DFT results

compound, space group, system, theory, remark, result
Zr3Ru2Pt, P4/mmm, +3% biaxial strain in the (001) plane, r²SCAN, doubtful, strain-induced change in total energy 17.05 meV per atom; mean biaxial stress (tension positive) 3.534 GPa
orthorhombic InB3N4, Amm2, under biaxial strain of +1.5% in the (010) plane, GFN1-xTB (tight binding), doubtful: it relaxed to a cell whose proportions differ from the given one's by over 8%, strain-induced change in total energy 7.571 meV per atom; mean biaxial stress (tension positive) 6.598 GPa
Li2Ti7Nb6O30, P3, -3% uniaxial strain along [1-100], PET-OMat-S+D3(BJ) (machine-learned potential), -, strain-induced change in total energy 4.707 meV per atom; stress along the uniaxial loading direction (positive for tension) -4.304 GPa
cubic Sc3InN4, Pm-3m, under biaxial strain of +2% in the (001) plane, GGA-PBEsol, -, strain-induced change in total energy 10.69 meV per atom; mean biaxial stress (tension positive) 7.265 GPa
orthorhombic Ca3GeO, Imma, +1% strain applied along the [100] axis, PET-OMat-S+D3(BJ) (machine-learned potential), -, strain-induced change in total energy 0.767 meV per atom; stress along the uniaxial loading direction (positive for tension) 1.190 GPa
orthorhombic calcium zirconate, -, under biaxial strain of +0.8% in the (010) plane, r²SCAN, -, strain-induced change in total energy 1.624 meV per atom; mean biaxial stress (tension positive) 2.754 GPa
orthorhombic BaSe2Mo2O11, Cmc21, under biaxial strain of +2.25% in the (010) plane, GGA-PBEsol, -, strain-induced change in total energy 4.506 meV per atom; mean biaxial stress (tension positive) 2.227 GPa
L1₁-ordered PtCu, -, -1% strain applied along the [11-20] axis, EAM (force field), -, strain-induced change in total energy 0.563 meV per atom; stress along the uniaxial loading direction (positive for tension) -1.428 GPa
tetragonal CaNi2As2, P4/nmm, "under biaxial strain of -4.5% in the (001) plane, other dimensions fixed", r²SCAN, -, strain-induced change in total energy 55.28 meV per atom; mean biaxial stress (tension positive) -13.18 GPa
tetragonal Ca2Au5Al2, P4/mmm, under biaxial strain of -1% in the (100) plane, BLYP, -, strain-induced change in total energy 0.257 meV per atom; mean biaxial stress (tension positive) -0.535 GPa
monoclinic C14H18Ag2Cl4N2, C2/m, "under biaxial strain of +3% in the (001) plane, other dimensions fixed", r²SCAN+D3(BJ), -, strain-induced change in total energy 1.683 meV per atom; mean biaxial stress (tension positive) 0.736 GPa
rhombohedral Al5PSb4, R3m, under biaxial strain of +1.5% in the (0001) plane, GGA-PBEsol, -, strain-induced change in total energy 4.444 meV per atom; mean biaxial stress (tension positive) 1.725 GPa
triclinic Nb3VO10, P1, "under biaxial strain of +1.6% in the (001) plane, other dimensions fixed", r²SCAN, -, strain-induced change in total energy 4.424 meV per atom; mean biaxial stress (tension positive) 4.188 GPa
orthorhombic Cs3AuGe4, Pmmn, under biaxial strain of +1.2% in the (001) plane, r²SCAN, -, strain-induced change in total energy 0.706 meV per atom; mean biaxial stress (tension positive) 0.385 GPa
In3GaTe4, -, "two-dimensional (2D) nanosheet, +1.5% uniaxial strain along the shortest lattice vector", PET-OMAD-S (machine-learned potential), -, "strain-induced change in total energy 1.079 meV per atom; σ2D (uniaxial, tensile positive) 0.583 N/m"
tetragonal Hg3SeTe2, I-4m2, +3.6% [100]/[001] shear strain, Stillinger-Weber (force field), -, strain-induced change in total energy 2.430 meV per atom; τ 0.675 GPa
C6H6N4O2, P-1, +1% biaxial strain in the (100) plane, r²SCAN+D3(BJ), -, strain-induced change in total energy 0.251 meV per atom; mean biaxial stress (tension positive) 0.281 GPa
monoclinic Na2AuCoO4, Pm, under biaxial strain of +2% in the (100) plane, CHGNet 0.3.0 (machine-learned potential), -, strain-induced change in total energy 2.029 meV per atom; mean biaxial stress (tension positive) 1.085 GPa
Ba2MgS2Br2, I4/mmm, +2.4% biaxial strain in the (001) plane, WC, -, strain-induced change in total energy 9.092 meV per atom; mean biaxial stress (tension positive) 2.022 GPa
orthorhombic BaSr3O3, Imm2, under biaxial strain of +0.5% in the (001) plane, GGA-PBEsol, -, strain-induced change in total energy 0.110 meV per atom; mean biaxial stress (tension positive) 0.154 GPa
tetragonal CrCo2PdN, P4/mmm, +1.6% strain applied along the [001] axis, GGA-PBEsol, doubtful: two programs disagree under PBEsol, strain-induced change in total energy 3.309 meV per atom; stress along the uniaxial loading direction (positive for tension) 5.955 GPa
tetragonal Ni3Au4, I4/mmm, -2.4% strain applied along the [100] axis, EAM (force field), -, strain-induced change in total energy 1.717 meV per atom; stress along the uniaxial loading direction (positive for tension) -1.723 GPa
orthorhombic In4GaB2P7, Imm2, under biaxial strain of +2% in the (010) plane, PET-MAD-S 1.6+D3(BJ) (machine-learned potential), -, strain-induced change in total energy 7.551 meV per atom; mean biaxial stress (tension positive) 2.935 GPa
cubic Pt7Al, Fm-3m, +1% strain applied along the [111] axis, r²SCAN+SOC, -, strain-induced change in total energy 1.172 meV per atom; stress along the uniaxial loading direction (positive for tension) 2.426 GPa
Cu4Zn5, I4/mmm, +2% biaxial strain in the (001) plane, r²SCAN, doubtful, strain-induced change in total energy 2.218 meV per atom
trigonal GaAl5P6, P31m, +0.5% strain applied along the [11-20] axis, SevenNet-l3i5 (machine-learned potential), -, strain-induced change in total energy 0.183 meV per atom; stress along the uniaxial loading direction (positive for tension) 0.567 GPa
ε-tellurium tetraiodide, -, "uniaxial ε_[001] = +2.25%, ε⊥ = 0", PET-MAD-S 1.6+D3(BJ) (machine-learned potential), -, strain-induced change in total energy 1.171 meV per atom; stress along the uniaxial loading direction (positive for tension) 0.374 GPa
orthorhombic palladium monogermanide, -, under biaxial strain of -1.2% in the (001) plane, SevenNet-0 (machine-learned potential), -, strain-induced change in total energy 1.112 meV per atom; mean biaxial stress (tension positive) -0.895 GPa
monoclinic NiPtAg4Cu10, Pm, +3% strain applied along the [001] axis, EAM (force field), -, strain-induced change in total energy 5.560 meV per atom; stress along the uniaxial loading direction (positive for tension) 4.334 GPa
Li2PtH6, Fm-3m, +2% uniaxial strain along [110], GGA-PBEsol, -, strain-induced change in total energy 0.481 meV per atom; stress along the uniaxial loading direction (positive for tension) 1.231 GPa
Cu2GaAlO4, P-3m1, "+1.6% biaxial strain in the (0001) plane, other dimensions held", revTPSS, -, strain-induced change in total energy 4.571 meV per atom; mean biaxial stress (tension positive) 5.216 GPa
tetragonal TaNbSn4, I422, under biaxial strain of +3% in the (110) plane, SevenNet-l3i5 (machine-learned potential), -, strain-induced change in total energy 18.89 meV per atom; mean biaxial stress (tension positive) 4.157 GPa